Computed values

the gas-phase reaction MnBr3 → MnBr2 + Br
functional: a collision-limit estimate on r2SCAN-D4//PBE0-D3(BJ)
remark: not checked against measurements
log10 of an upper bound on the high-pressure rate constant in s⁻¹ (200 °C): -3.2
log10 of an upper bound on the high-pressure rate constant in s⁻¹ (300 °C): 0.0
log10 of an upper bound on the high-pressure rate constant in s⁻¹ (400 °C): 2.3

amorphous indium-gallium oxide (1:1 In:Ga), O atom (bonded to 1 In and 2 Ga; 3.67 Å from the defect) at an O vacancy (charge +2; the missing O was bonded to 2 In and 1 Ga; nearest metals In at 2.1 Å, Ga at 2.5 Å, In at 2.6 Å, In at 3.2 Å and In at 3.3 Å)
functional: LAK on r2SCAN geometries
remark: such values missed their lab check; a learned potential made the glass; includes a lasting rearrangement of the glass
quadrupole coupling C_Q of ¹⁷O: 6.34 MHz

H at the Σ13 (31-40)[0001] STGB in hcp Ru, 1 solute atom per 0.83 nm²
functional: r2SCAN
remark: not checked against measurements; the host has moments that may be an artifact
free-surface segregation energy from an interstitial site in bulk Ru (negative if bound) (solute at its most stable site on either fracture surface): -0.96 eV

dissociation of adsorbed BF3 into adsorbed BF2 and F on Rh(111)
functional: harmonic transition-state theory on RPBE//rev-vdW-DF2
remark: the reactant is unbound in this method, so this means little
log10 of the forward rate constant in s⁻¹ (200 °C): -3.0
log10 of the forward rate constant in s⁻¹ (300 °C): -0.5
log10 of the forward rate constant in s⁻¹ (400 °C): 1.3

amorphous Al2O3 on SnO(001), model's 3 Sn atoms bonded to four O and one Al in the SnO in a stack
functional: PBEsol on HSE06+D3(BJ) geometries
remark: atoms' shifts narrowly missed their lab check; one small model of the interface
mean initial-state Sn 3d binding-energy shift (relative to the mean line inside the SnO): 0.06 eV
lowest initial-state Sn 3d binding-energy shift (relative to the mean line inside the SnO): -0.20 eV
highest initial-state Sn 3d binding-energy shift (relative to the mean line inside the SnO): 0.45 eV

gallium-doped tetragonal ZrO2 (space group P42/nmc) with Ga on 6.25% of its cation sites and compensating vacancies on 1.56% of its O sites, on a (111) polar-phase template at 0% epitaxial strain, in its own energetically favored orientation, one Zr30Ga2O63 quasirandom configuration
functional: LDA
remark: not checked against measurements
mean optical permittivity: 5.49

W-doped In2O3 (Ia-3, 9.5×10²⁰ cm⁻³, 3.12% of In sites substituted), neutral dopant in a periodic supercell, site coordinated by 6 O, undoped r2SCAN lattice parameters, site symmetry 2, without SOC
functional: HSE06 on r2SCAN geometries
remark: this method missed its lab check; another form is close in energy, and other methods may prefer it
rise of the absorption edge (undoped host with as many electrons in rigid bands): 1.213 eV
optical effective mass (undoped host with as many electrons in rigid bands): 0.375 m_e
unscreened plasma energy (undoped host with as many electrons in rigid bands): 1.87 eV

the gas-phase reaction Al(N(CH3)2)2(MeCp) → Al(cyclo[C(CH2)CHCHCHCH])(N(CH3)2) + HN(CH3)2
functional: CCSD(T)//PBE0-D3(BJ)
remark: not checked against measurements
reaction enthalpy at 298 K: 224.1 kJ/mol

RP-phase Sr5Ti4O13, (001) film at +2% biaxial strain, space group Cmc21, the ideal Ruddlesden-Popper cell's axes a ≤ b
functional: PBEsol
remark: the same calculation in r2SCAN+rVV10 missed its lab check; the cell is polar, so this may be a frozen ferroelectric's response; r2SCAN+rVV10 missed a lab check of how strain shifts anatase's soft mode
soft-mode frequency along a: 60 cm-1
soft-mode frequency along b: 60 cm-1
soft-mode frequency along c: 164 cm-1
soft-mode share of the ionic permittivity along a: 0.11
soft-mode share of the ionic permittivity along b: 0.11
soft-mode share of the ionic permittivity along c: 0.10

reaction SiF(g) → Si(g) + F(g)
functional: CCSD(T)//ωB97X-D3(BJ)
remark: not checked against measurements
bond dissociation energy at 0 K: 6.04 eV

pyrite-type NiAs2 [Pa-3], r2SCAN-relaxed structure
functional: HSE06 + Boltzmann transport with a constant mean free path
remark: the same calculation in r2SCAN missed its lab check
apparent carrier density from the size of the mean Hall coefficient at 295 K: 0.279 ×10²² cm⁻³
Hall mobility at 295 K per nm of mean free path: 5.71 cm²/(V s)

gas-phase dissociative electron attachment e⁻ + Sn(OH)(OiPr) → Sn(OH) + OiPr⁻
functional: r2SCAN-D4//ωB97X-D3(BJ)
remark: not checked against measurements
thermochemical threshold energy at 0 K: 1.80 eV

am-InGaZnO4 with a surface OH concentration of 6.9 per nm², surface Zn atom (bonded to 5 O; 2.5 Å below the adsorbate-free surface's top heavy atom) beside reacted AlMe3 (split into C2H6Al (on O) and CH3 (on Ga)), at a coverage of 0.86/nm²
functional: PBEsol ΔSCF on r2SCAN+rVV10 geometries
remark: its lab check passed, but had no case like this; one small patch, and a learned potential made the glass; the surface is metastable, as it has a lower form; other products may be lower
core-level Zn 2p3/2 binding-energy shift (relative to the substrate's own line): 0.04 eV

two-atom system of uncharged Ar and Br in free space, lowest state found, referenced to the free atoms
functional: scalar-relativistic MP2
remark: not checked against measurements
interaction energy (2.6 Å apart): 0.342 eV
interaction energy (2.8 Å apart): 0.133 eV
interaction energy (3 Å apart): 0.036 eV

N_O in amorphous Ga-Zn oxide (Ga:Zn = 5:1), on a threefold-coordinated O site with Ga neighbors at 1.82, 1.84 and 1.95 Å in the pristine host
functional: HSE06 (relaxed in HSE06)
remark: a learned potential made the glass; not checked against measurements, and a related check on crystals missed; one site in one model; may include the glass's own relaxation; includes a lasting rearrangement of the glass
transition level below conduction band (+1/0): 0.38 eV
transition level above valence band (+1/-1): 2.60 eV
transition level above valence band (+1/0): 3.02 eV

Si(111) terminated with one H per outermost Si atom, etch step (*Si)3SiH + H2O(g) → (*Si)3Si(OH) + H2(g) (H2O replacing H), 1.15 nm² surface cell
functional: r2SCAN+rVV10
remark: this method missed its lab check on barriers
activation barrier (from the adsorbed state): 1.49 eV
transition-state energy (relative to the separated reactants): 1.39 eV
reverse barrier (from the adsorbed products): 2.03 eV
overall barrier (largest rise from any state to a later one, desorption included): 1.49 eV

hydroxylated α-cristobalite SiO2(101) (single silanols, 4.9 OH/nm²), surface O atom (bonded to Si, and to W of the adsorbate; 0.1 Å above the adsorbate-free surface's top heavy atom) beside the adsorbed product of the step O-WF5* + H2O → O-WF4(OH)* + HF (earlier: WF6 binds at O-H and loses F as HF), at a coverage of 0.61/nm²
functional: r2SCAN+rVV10
remark: the product may have lower forms
bond length O-Si: 1.63 Å
bond length O-W (to the adsorbate): 1.85 Å

W(001)/orthorhombic Hf0.5Zr0.5O2/W(001) stack with 6.0 extra O atoms per nm², Cl on O's site (1.5 Å into the orthorhombic Hf0.5Zr0.5O2 from the electrode's outer plane that the polarization points towards; nearest its centre are Cl at 0.0 Å, W at 2.4 Å and Zr at 2.5 Å) in a stack
functional: PBEsol on r2SCAN geometries
remark: atoms' shifts narrowly missed their lab check; one small model of the interface; the stack has a lower, rebuilt form; includes a wider rearrangement of the stack
initial-state O 1s binding-energy shift caused by the defect (one atom 2.9 Å from the defect's centre): -0.12 eV
initial-state Zr 3d binding-energy shift caused by the defect (one atom 3.2 Å from the defect's centre): 0.38 eV
initial-state W 4f binding-energy shift caused by the defect (one atom 3.3 Å from the defect's centre): 0.27 eV
initial-state O 1s binding-energy shift caused by the defect (one atom 3.4 Å from the defect's centre, the lower in value of 2 sorts there): 0.05 eV
initial-state O 1s binding-energy shift caused by the defect (one atom 3.4 Å from the defect's centre, the higher in value of 2 sorts there): 0.27 eV
initial-state W 4f binding-energy shift caused by the defect (one atom 3.4 Å from the defect's centre): 0.29 eV

h-BN, C(B), at the measured lattice, charge 0, spin 1/2, about C3v symmetry, nucleus: B with 3 N at 1.44 Å, 4.34 Å from the atom with the most spin, mean of 3 alike
functional: DD-PBE0 on HSE06 geometries
isotropic ¹¹B hyperfine coupling a: -0.02 MHz
axial ¹¹B hyperfine coupling b (A∥ = a + 2b): -0.38 MHz
quadrupole coupling eQVzz/h of ¹¹B: 3.70 MHz
net spin on the atom (in its Voronoi cell): 0.006 electrons

Pd3Si [Pnma], r2SCAN structure, axes c < a < b
functional: r2SCAN + spin-orbit coupling
ballistic conductance per area (across the (001) plane): 0.208 ×10¹⁵ S/m²
ballistic conductance per area (across the (100) plane): 0.225 ×10¹⁵ S/m²
ballistic conductance per area (across the (010) plane): 0.253 ×10¹⁵ S/m²
ballistic conductance per area (across the (110) plane): 0.241 ×10¹⁵ S/m²
ballistic conductance per area (across the (101) plane): 0.229 ×10¹⁵ S/m²
ballistic conductance per area (across the (011) plane): 0.229 ×10¹⁵ S/m²

monoclinic HfO2 [P21/c], interstitial N, net spin 1 μB at charge +2 and 0 μB at charge +1
functional: HISS
remark: such values missed their lab check
relaxation energy (charge +2, from the geometry of charge +1): 2.01 eV
Huang Rhys factor (charge +2, from the geometry of charge +1): 57
effective phonon energy (charge +2, along the +2/+1 configuration coordinate): 32 meV
relaxation energy (charge +1, from the geometry of charge +2): 2.13 eV
Huang Rhys factor (charge +1, from the geometry of charge +2): 41
effective phonon energy (charge +1, along the +2/+1 configuration coordinate): 50 meV

bare tungsten(110), reaction TaCl5 → TaCl4* + Cl* at a full inhibitor layer of butanethiol (bound by BuSH → C4H9* + S* + ½ H2; 2.7 per nm²), less one molecule per cell,, 1.48 nm² surface unit cell, gas-phase pressure of 10 Pa
functional: transition-state theory on rev-vdW-DF2//r2SCAN+rVV10
remark: not checked against measurements; an unconfirmed saddle; the inhibitors move aside, over an unknown barrier; with estimated vibrations
Arrhenius activation energy of the reaction from the adsorbed state (400 °C): 0.44 eV
log10 of the rate constant of the reaction from the adsorbed state in s⁻¹ (400 °C): 9.9
log10 of the reverse rate constant in s⁻¹ (400 °C): 12.1
log10 of the forward rate per site in s⁻¹, ignoring the reverse reaction (400 °C): 4.0

amorphous Al2O3 film surface with an areal OH density of 7.2/nm², reaction O-H* + MoCl5 → O-MoCl4* + HCl at a full inhibitor layer of methanethiol (bound by MeSH + OH* → CH3S* + H2O; 4.5 per nm²), 1.11 nm² surface unit cell, gas-phase pressure of 10 Pa
functional: transition-state theory on optB88-vdW//r2SCAN+rVV10
remark: not checked against measurements; one patch of a glass that a learned potential made; the slab has a lower form; with estimated vibrations
log10 of the rate constant of the reaction from the adsorbed state in s⁻¹ (400 °C): -2.8

tetragonal BaPd2As2 [P4/mmm], r2SCAN-relaxed structure
functional: PBEsol
mean Fermi velocity: 7.52 ×10⁵ m/s